Calculated properties

- Heusler SnNi₂Li: DFT (r2SCAN) G 31 GPa, E 86 GPa
- Pt5Au4 (P-3m1): r2SCAN+rVV10 atomic volume 16 Å^3/atom
- ZnLaCa₂ (C2/m): r2SCAN+rVV10 (remark: the magnetic order is undecided) largest atomic magnetic moment 0.14 Bohr magnetons, net magnetization 0.04 T, magnitude of the spin polarisation of the Fermi-level density of states 50 %
- SnZrSe₄ (P3̄m1): the study of doping limits (r2SCAN+rVV10, against HSE06's band edges) n-type doping limit below the conduction band minimum -0.41 eV
- NaTa3O8 (P21/c): hybrid DFT (HSE06) calculated energy gap 5.2 eV
- Y₃Si₃O₁₀F (P2₁/c): DFT (r2SCAN) D_calc 4.18 g/cc, formation energy ΔEcp relative to the most competing phases -6 meV atom⁻¹, cohesive energy per atom 6.83 eV per atom
- Al₂Ba₅Sb₆ (Pbam): r2SCAN+rVV10 G 22 GPa, E 55 GPa
- Pd₄BaLi₈ (I4/mmm): DFT (r2SCAN) calculated energy gap 0.0 eV
- GaCo₄Fe (P3m1): DFT (r2SCAN) magnetization M 1.6 μB per atom
- GaYS₃ (Cmcm): r2SCAN+rVV10 atomic volume 22 Å^3/atom
- SbAsS₃ (Pnma): QSGW calculated energy gap 1.8 eV [measured: SbAsS3 (amorphous): optical gap 1.87 eV (film, 298 K, indirect allowed Tauc fit, after 532 nm laser illumination, optical transmission)]
- Li2Ta3N5 (C2/m), (010) surface: DFT (r2SCAN) E_vac − EF 2.7 eV
- ZrTi2Co (Cmcm): RPBE (remark: −3.33 eV and −2.96 eV on other faces) O adsorption energy (RPBE) -2.88 eV
- cubic Ti₂C(100): DFT (r2SCAN) F adsorption energy (r2SCAN) -2.644 eV
- ScLaSi (I4/mmm): DFT (r2SCAN) D_calc 4.57 g/cc, formation energy ΔEcp relative to the most competing phases -28 meV atom⁻¹, cohesive energy per atom 4.91 eV per atom, DOS at the Fermi level 0.55 per eV per atom
- MgCaSrSi₂O₇ (P2₁): DFT (r2SCAN) G 45 GPa, E 116 GPa
- VLuO₃ perovskite(121): r2SCAN+U energy of adsorption of CO at a metal or metalloid ion site -0.87 eV
- SnPtLa₃ (Pnma): DFT (r2SCAN) enthalpy of formation -1.0 eV per atom
- V₂O₅ (Pnma), Ge at the vanadium position: the study of a defect (r2SCAN+rVV10, against HSE06's band edges) mid-gap defect formation energy in the most favourable chemical-potential limit 2.28 eV
- TaW4 (I4/m), (501) surface: DFT (r2SCAN) surface energy σ 3.7 J/m²
- NiCoMg (Amm2): DFT (r2SCAN) magnetization M 0.7 μB per atom
- AlSbO₃ (R3m): DFT (LDA) bulk modulus B 127 GPa
- RhCu₈B₈C₃₁N₃₂ (P1): DFT (r2SCAN) D_calc 2.02 g/cc, formation energy ΔEcp relative to the most competing phases 532 meV atom⁻¹, cohesive energy per atom 5.69 eV per atom
- Zn₂MgSe₃(010) (Imm2): the study of adsorption in HSE06+D4 (starting from r2SCAN+rVV10's structures) HSE06+D4 adsorption energy of oxygen 1.96 eV, HSE06+D4 adsorption energy of sulfur 0.72 eV, HSE06-D4 adsorption energy of O relative to that of S 1.241 eV